Simulation summary

formula & symmetry & case & theory & remark & result \\
\hline
α-Al$_{2}$O$_{3}$ & R$\bar{3}$c, no. 167 & H$_{i}$–Cl$_{O}$ complex, most stable configuration of each charge state & HSE06 & not checked against measurements & relaxation volume in charge state 0 16.3 Å3; formation energy sensitivity to equibiaxial tensile strain in the (001) plane for the defect with charge 0, ∂E$_{form}$/∂ε -508 meV/%; strain derivative of the defect formation energy for uniaxial stress along [100] (tensile strain positive), charge state 0, minimum over defect orientations -195 meV/%; strain derivative of the defect formation energy for uniaxial stress along [100] (tensile strain positive), charge state 0, maximum over defect orientations -159 meV/% \\
Ga–N bond cleavage in Ga(OH)$_{2}$(H$_{2}$O)-NHGa(OH)$_{2}$(H$_{2}$O) (a cluster model of GaN) by HCl in aqueous solution & - & 1 M pre-complexed etchant, +3 explicit H2O, new metal-ligand bond forms first & ωB97M-V/SMD//B3LYP-D4 & this method missed its lab check; the metal has fewer neighbors than in many solids, so may react far more easily than its film; the metal may hold too few waters; ωB97M-V's barriers on metals are below measured ones; forms with a further bridge, which can be much lower, were left out & ΔG‡(25 °C, largest rise from reactants or any earlier minimum) 54.3 kJ/mol; common logarithm of the transition-state theory (TST) rate per bond per second with 1 molar pre-associated etchant at 25 °C 3.3 \\
MoCp(CO)2(NO) adsorbed on Mo(110) precovered with 4.6 H per nm² & - & surface cell area 1.75 nm² & rev-vdW-DF2 & this method missed its lab check on clean surfaces & adsorbate binding energy (negative = attractive) -6.08 eV \\
α-GaN & - & V$_{Ga}$–O$_{N}$ complex, charge 0, spin 1, about Cs symmetry, nucleus: Ga with 4 N at 1.93 to 1.94 Å, 1.93 Å from the atom with the most spin, mean of 2 alike & HSE06 & the ground state is unsure & C$_{Q}$(⁶⁹Ga) 8.25 MHz; quadrupolar asymmetry parameter η$_{Q}$ 0.39; ∫(ρ↑ − ρ↓) dV over the atom's Voronoi cell -0.001 electrons; spin-up minus spin-down s occupation in the atom's PAW sphere -0.005 electrons; N$_{p}$↑ − N$_{p}$↓ in the atom's PAW sphere -0.009 electrons; atomic d spin population ρ$_{d}$ (PAW sphere) 0.010 electrons \\
gas-phase reaction e + InBr$_{3}$(C$_{2}$H$_{4}$) → InBr$_{2}$(C$_{2}$H$_{4}$) + Br⁺ + 2e & - & - & PBE0-D3(BJ)//ωB97X-D3(BJ) & not checked against measurements & E$_{th}$ (thermochemical, 0 K) 15.01 eV \\
reaction Al(CH$_{3}$CH(CH$_{2}$)CH$_{3}$)F$_{2}$* → AlF$_{2}$* + CH$_{3}$CH(CH$_{2}$)CH$_{3}$* on Al/Co-terminated CoAl(110) & - & - & rev-vdW-DF2 & this method missed its lab check; an earlier saddle may be higher; no saddle was found on the path & barrier along the proposed path, relative to the adsorbed reactant 0.12 eV; energy of the highest point on the proposed path relative to the gas-phase reactant -1.78 eV \\
hydroxylated monoclinic ZrO2(-111), with 4.5 bridging OH per nm² & - & C atom (in C9H24HfN3; bonded to 3 H and C; one of 3 alike) of the adsorbed product of the step O-H* + Hf(NEtMe)4 → O-Hf(NEtMe)3* + HNEtMe, coverage 0.75 per nm² & PBEsol ΔSCF on r2SCAN+rVV10 geometries & its lab check passed, but had no case like this; the product may have lower forms & binding energy E$_{b}$ of the carbon 1s level with respect to the vacuum level of the surface without adsorbates (calibrated to one measured line) 289.56 eV \\
a-InGaZnO (In:Ga:Zn = 1:2:1) & - & Zn atom (bonded to 4 O at 1.90 to 2.00 Å), melt-quench model no. 2, without defects & HSE06 on r2SCAN geometries & such values missed their lab check; a learned potential made the glass & ⁶⁷Zn NMR quadrupolar coupling parameter C_Q -20.2 MHz \\
bare Si$_{0.25}$Ge$_{0.75}$(001)-2×1 surface, epitaxially strained to silicon (−3.0%) & - & reaction SiH2Cl2(g) → SiHCl2* + H* (dissociative adsorption) at the two atoms of one dimer (bare Si and bare Si), 2.36 nm² surface cell & r2SCAN+rVV10 & not checked against measurements; one random arrangement of the alloy & E$_{ads}$ before reaction (negative = bound) -0.38 eV; product energy referenced to the separated reactants -2.33 eV \\
electron-induced dipolar dissociation of gaseous Ge(SH)$_{4}$ into Ge(SH)$_{3}$⁺ and SH⁻ & - & - & r2SCAN-D4//ωB97X-D3(BJ) & not checked against measurements & E$_{th}$ (thermochemical, 0 K) 7.80 eV \\
In3AlAs4 & P-43m & La on Al's site, an ordered alloy & HSE06 & - & r$_{min}$(La–As), charge state q = 0 2.86 Å; La displacement from the ideal lattice site, charge state 0 0.08 Å \\
homonuclear pair of neutral nickel atoms in isolation & - & lowest-energy electronic solution found, head-on encounter, energy as E$_{CM}$ & scalar-relativistic PBE0 & not checked against measurements & minimum approach distance at an energy of 1 eV 1.650 Å; minimum approach distance at an energy of 3 eV 1.549 Å; minimum approach distance at an energy of 10 eV 1.376 Å; minimum approach distance at an energy of 30 eV 1.177 Å; minimum approach distance at an energy of 100 eV 0.946 Å; minimum approach distance at an energy of 300 eV 0.732 Å \\
rutile TiO$_{2}$ codoped with 1 P_Ti and 1 N_O per 8 f.u. & - & lowest-energy arrangement identified, zero stress, space group P1, ideal rutile cell setting with a ≤ b & PBEsol & the same calculation in r2SCAN+rVV10 missed its lab check; the cell is polar, so this may be a frozen ferroelectric's response; undoped rutile TiO2 comes out much too soft & soft-mode frequency ω$_{s}$ in the a direction 97 cm^-1; frequency of the soft mode polarized along b 98 cm^-1; c-axis soft-mode frequency 156 cm^-1; soft-mode dielectric strength normalised to the sum over all polar phonons (E ∥ a) 0.10; b-axis soft-mode contribution normalized to the b-axis ionic dielectric constant 0.19; ratio of the soft-mode dielectric strength to the ionic permittivity along c 0.24 \\
amorphous InGaZnO4 & - & O atom (bonded to 1 In and 3 Zn; 2.89 Å from the defect) at interstitial H (charge -1; as H on metal; nearest metals Zn at 1.7 Å, Zn at 1.7 Å, Ga at 2.8 Å, Zn at 3.4 Å and Ga at 3.5 Å) & HSE06 on r2SCAN geometries & such values missed their lab check; a learned potential made the glass; usually not the lowest form at this charge; includes a lasting rearrangement of the glass & ¹⁷O NMR quadrupolar coupling parameter C_Q -2.36 MHz \\
SiClCH3 on the (110) surface of tungsten & - & - & RPBE//rev-vdW-DF2 & the same calculation in rev-vdW-DF2 missed its lab check; some starts fell apart, so it may be short-lived & formation energy (gas-phase reference states: CH$_{4}$, SiH$_{4}$, HCl, H$_{2}$) -1.05 eV \\
rhodium silicide (RhSi) & Pnma, no. 62 & Si$_{Rh}$ & r2SCAN + dilute-defect thermodynamics with r2SCAN vibrations & not checked against measurements & log10 of the equilibrium defect concentration per lattice site at 400 °C in the stoichiometric crystal -20.5; log10 of the equilibrium defect site fraction (per lattice site) at 400 °C, 0.2 at.% Rh excess -40.0; log10 of the equilibrium defect site fraction (per lattice site) at 400 °C, 0.2 at.% Si excess -2.7 \\
the reaction COOH* → CO2* + H* on Al-terminated Al3Ti(110) & - & - & RPBE//rev-vdW-DF2 & further bonds break past the saddle & barrier height from the adsorbed reactant to the transition state 0.96 eV \\
Al-Ca compound Al$_{2}$Ca & Fd$\bar{3}$m, no. 227 & V_Al–V_Ca complex & PBEsol & the same calculation in r2SCAN missed its lab check on diffusion in compounds & effective formation energy at 300 °C and exact stoichiometry 2.77 eV \\
titanium silicide (TiSi$_{2}$) & Fddd, no. 70 & free-standing (001) nanofilm (thickness 2.34 nm), 11-atomic-layer slab, current in the [1$\bar{1}$0] direction at 300 K, axes chosen so that a < b < c & r2SCAN & not checked against measurements & ballistic conductance per unit width G/W 12.7 G₀/nm; ballistic Landauer conductance per cross-sectional area G/A 0.419 ×10¹⁵ S/m²; conductance per unit cross section relative to bulk in the ballistic limit 0.674; relative conductivity σ/σ$_{bulk}$ (constant-τ approximation, same τ for both) 0.454 \\
amorphous In-Ga-Zn oxide (In:Ga:Zn = 10:1:1) & - & In atom (bonded to 6 O at 2.06 to 2.43 Å), defect-free, quenched sample 1 & r2SCAN & such values missed their lab check, which had only other elements; a learned potential made the glass & ¹¹⁵In nuclear quadrupole coupling constant (C_Q) -194 MHz; η$_{Q}$ 0.73 \\
gaseous MoCpH2⁻ & - & quintet, anion of: (cyclopentadienyl)dihydridomolybdenum & PBE0-D3(BJ)//ωB97X-D3(BJ) & - & E(triplet) − E(quintet) 0.22 eV \\
clean CoSi$_{2}$(111) with the surface stacking sequence Si/Co/Si & - & O atom (in C4CoO4; bonded to C; O-C 1.15 Å; one of 6 alike) of reacted Co2(CO)8 (split into 2 × C4CoO4 (on Co and Si)), surface coverage 0.91 nm⁻² & r2SCAN ΔSCF on r2SCAN+rVV10 geometries & its lab check passed, but had no case like this; other products may be lower & binding energy E$_{b}$ of the oxygen 1s level with respect to the Fermi energy after calibration to one experimental line 532.62 eV \\
Cl substituting for one Mo atom at a depth of 0.6 Å in Si-terminated Mo$_{3}$Si(110) & - & Cl does not stay on-site when relaxed & BEEF-vdW on rescaled rev-vdW-DF2 geometries & the same calculation in rev-vdW-DF2 missed its lab check on pure metals; metastable, as the impurity lies lower away from the site & formation energy of substitutional Cl on the Mo site relative to HCl(g) − 1/2 H$_{2}$(g) and Mo(s) 1.50 eV; solute segregation energy (zero at the corresponding site 4.1 Å deep, negative where this site is more stable) -3.07 eV \\
electron-impact ion-pair formation from gas-phase SiCl$_{3}$(NH$_{3}$) producing SiCl$_{3}$⁻ and NH$_{3}$⁺ & - & - & r2SCAN-D4//ωB97X-D3(BJ) & not checked against measurements & E$_{th}$ (thermochemical, 0 K) 7.59 eV \\
reaction Ir(C2H4)2(Cp)* → Ir(cyclo[CCHCHCHCH])(C2H4)2* + H* on Ir(111) & - & - & RPBE//rev-vdW-DF2 & this method puts whole depositions too far uphill & reaction energy at infinite separation of the adsorbed species -1.62 eV \\
amorphous In-Ga oxide (In:Ga = 1:5) & - & Ga atom (neighbours O at 1.85, 1.88, 1.92 and 2.00 Å; nearest metal Ga at 3.18 Å; 1.77 Å from the defect) at an O vacancy (charge +1; the missing O was bonded to 1 In and 2 Ga; nearest metals Ga at 1.8 Å, In at 2.0 Å, Ga at 2.5 Å, Ga at 3.4 Å and Ga at 3.5 Å) & r2SCAN & a learned potential made the glass & s-like net spin within the atom's PAW radius 0.026 electrons; n$_{p}$↑ − n$_{p}$↓ within the atomic PAW sphere 0.018 electrons; n$_{d}$↑ − n$_{d}$↓ in the atom's PAW sphere 0.004 electrons \\
tungsten silicide (WSi$_{2}$) & I4/mmm, no. 139 & random substitution of silicon by phosphorus, defect-to-lattice-site ratio 3.2:100, corresponding to 5% of the silicon positions & PBEsol & - & RMS atomic displacement from lattice sites 0.02 Å; largest principal strain against the perfect crystal at equal volume (in any cell, uncertain by up to 2 points) 0.1 % \\
amorphous Si3N4 with 4.3 NH2 and 4.3 NH per nm² & - & reaction N-H* + Hf(NMe2)4 → N-Hf(NMe2)3* + HNMe2 (Hf(NMe2)4 = tetrakis(dimethylamido)hafnium) at a full inhibitor layer of pivalic acid (bound by tBuCOOH + NH2* → C5H9O2* + NH3; 3.4 per nm²), less one molecule per cell,, 1.16 nm² cell, gas at 10 Pa & transition-state theory on optB88-vdW//r2SCAN+rVV10 & not checked against measurements; its edge-sharing tetrahedra may be unusually reactive; one patch of a glass that a learned potential made; the slab has a lower form; with estimated vibrations & Arrhenius activation energy referenced to the adsorbed state at 250 °C 2.55 eV; decadic logarithm of the rate coefficient in s⁻¹ for reaction out of the adsorbed state at 250 °C -16.0; log10 of the back-reaction rate constant in s⁻¹ at 250 °C 10.0; log10 of the reactive sticking coefficient at 250 °C -25.8 \\
amorphous InZnO_x (In/Zn = 1/2) & - & Zn atom (bonded to 4 O at 1.90 to 2.05 Å), melt-quench model no. 1, without defects & r2SCAN with semicore states & such values missed their lab check; a learned potential made the glass & ⁶⁷Zn NMR quadrupolar coupling parameter C_Q -27.7 MHz \\
interstitial H at the coincidence interface of Al-terminated θ-CuAl2(001) with Ti(0001) & - & one impurity atom per 1.08 nm², near-coincidence match of 3:15 surface cells, in-plane rotation 15°, misfit accommodated by straining the titanium 0.1% and -3.6% & PBEsol & the same calculation in r2SCAN missed its lab check; an idealized interface, with no sites tried inside the Ti; the partner has distorted; the interface was relaxed in a higher electronic state; the conductor would break within itself first & Rice-Wang change in work of separation per solute atom, solute on the Ti fracture surface (negative if embrittling) -0.34 eV \\
α-quartz SiO2 & P3221 & Mg on Si's site next to interstitial H, net spin 0 μB at charge +1 and 1 μB at charge 0, in a metastable form at charge +1 & DD-r2SCAN & it has rearranged away from the named sites; a lower electronic state was found; such values missed their lab check & vertical photoluminescence energy for electron capture at charge +1 2.04 eV; vertical optical ionization energy, hole to the valence band, initial charge state +1 8.54 eV \\
(Gd,Si):ZrO$_{2}$, tetragonal P42/nmc, 12.5% Gd plus 6.25% Si cation-site substitution with compensating vacancies on 3.12% of O sites & - & unstressed, disorder represented by a single Zr$_{26}$Gd$_{4}$Si$_{2}$O$_{62}$ quasirandom cell & r2SCAN & the same calculation in r2SCAN+rVV10 missed its lab check; the tetragonal cell is distorted, and is tetragonal only on average & mean static relative permittivity at constant strain 32.9; minimum principal value of the static relative permittivity tensor at fixed strain 25.2; intermediate principal static κ at fixed strain 35.7; largest principal low-frequency dielectric constant, clamped (fixed strain) 38.0 \\